[r2SCAN on r2SCAN+rVV10 geometries] (Al_Hf, V_O) defect pair at the 180° domain wall parallel to (010) in the polar orthorhombic Pca2₁ phase of HfO2, wall: tetragonal pattern retained and polar layers in register, charge: +1, defect positions: (0, 0, 0) and (0.25, -0.25, 0.25) in nonpolar parent cell, site: O (CN 3), wall area per complex: 53 Å² (remark: not checked against measurements; the defect partly reverses its neighbours; uncorrected for its images' field, which can attract the wall): absolute domain-to-domain energy difference of the defect = 0.649 eV
[r2SCAN on r2SCAN+rVV10 geometries] 180° domain wall on (010) in ferroelectric orthorhombic Pca2_1 ZrO2 with Si substituted for Zr at the wall, defect of charge 0 at (0, 0, 0) in paraelectric parent coordinates, one per 54 Å² of wall, tetragonal pattern unreversed, polar layers unshifted (remark: not checked against measurements; the defect partly reverses its neighbours): absolute domain-to-domain energy difference of the defect = 0.001 eV